Simulation summary

| formula | space group | functional | remark | result |
|---|---|---|---|---|
| AuAlO₂ | Pna2₁, no. 33 | DFT-PBEsol | - | reciprocal of the direction-averaged inverse hole effective mass 1.750 m₀; G_VRH 26.70 GPa; modulus of elasticity (Hill average) 73.26 GPa; VRH Poisson's ratio 0.372; longitudinal wave speed cL in a polycrystal 4.108 km/s |
| Mg₂ZrO₄ | Pbam, no. 55 | DFT-r2SCAN | - | reciprocal of the direction-averaged inverse hole effective mass 0.940 m₀ |
| CdZn₃Se₃Te | R3m, no. 160 | mBEEF | - | reciprocal of the direction-averaged inverse hole effective mass 0.295 m₀ |
| CsInF₂Cl₂ | P4/mmm, no. 123 | DFT-PBEsol | - | reciprocal of the direction-averaged inverse hole effective mass 0.858 m₀; G_VRH 20.11 GPa; modulus of elasticity (Hill average) 51.56 GPa; elastic stiffness coefficient c11 102.2 GPa; elastic stiffness coefficient c12 13.90 GPa |
| diphosphorus trisulfide (P₂S₃) | Pnma, no. 62 | optB88-vdW | - | reciprocal of the direction-averaged inverse hole effective mass 0.701 m₀ |
| Sr2ScSbO6 | I4/m | r²SCAN+rVV10 | doubtful | reciprocal of the direction-averaged inverse hole effective mass 1.805 m₀ |
| YTeBr | P4/nmm, no. 129 | DFT (LDA) | doubtful | reciprocal of the direction-averaged inverse hole effective mass 0.354 m₀ |
| InGa₄P₂As₃ | R3m, no. 160 | r²SCAN+rVV10 | - | reciprocal of the direction-averaged inverse hole effective mass 0.145 m₀ |
| Ca₂LaRuO₆ | P1̄, no. 2 | MS-B86bl | not the ground state | reciprocal of the direction-averaged inverse hole effective mass 3.476 m₀; largest atomic spin magnetic moment 2.074 μ_B |
| Zn₅SSe₃Te | R3m, no. 160 | PBEsol+U | - | reciprocal of the direction-averaged inverse hole effective mass 0.304 m₀ |
| CaCu₂SiSe₄ | I4̄2m, no. 121 | DFT-PBEsol | - | reciprocal of the direction-averaged inverse hole effective mass 0.664 m₀; G_VRH 9.51 GPa; modulus of elasticity (Hill average) 27.01 GPa; elastic stiffness coefficient c11 89.23 GPa; elastic stiffness coefficient c12 67.94 GPa |
| Na2CdSiSe4 | I-42m | DFT-PBEsol | - | reciprocal of the direction-averaged inverse hole effective mass 0.872 m₀; G_VRH 12.44 GPa; modulus of elasticity (Hill average) 32.79 GPa; elastic stiffness coefficient c11 40.06 GPa; elastic stiffness coefficient c12 25.30 GPa |